Simulation summary

NaSn₅ (P4̄2₁m), geometry optimized at the r²SCAN level by r²SCAN + SOC => mean Fermi velocity 11.8 ×10⁵ m/s